* PtSi (space group F-43m): DFT-r2SCAN calculated electronic band gap 0.00 eV; vs experiment: PtSi (phase not stated): band gap = 0 eV (metallic, no gap)
* ZrTiCo2Si4 (space group Pm), +3% biaxial strain in the (100) plane, other dimensions held: DFT-PBEsol calculated electronic band gap 0.00 eV
* antiperovskite Li3OBr (space group Pm-3m): HSE06@PBE calculated electronic band gap 6.00 eV
* tetragonal TeSe₂ (space group P4₃2₁2, #96): HSE03 (remark: doubtful: the step to a band edge, which was taken from another method's bands, may not hold here) calculated electronic band gap 0.89 eV
* orthorhombic KLi₂AuO₂ (space group Imm2, #44): r²SCAN+D4 calculated electronic band gap 1.00 eV
* hexagonal Bi₂InGaO₆ (space group P-6m2, #187), under 6 GPa: DFT-PBEsol calculated electronic band gap 1.24 eV
* MgCu4O5 (space group I-4m2): DFT-PBEsol calculated electronic band gap 0.00 eV
* SnMgO2 (space group P4mm), at 4 GPa: PBE0@PBE calculated electronic band gap 2.46 eV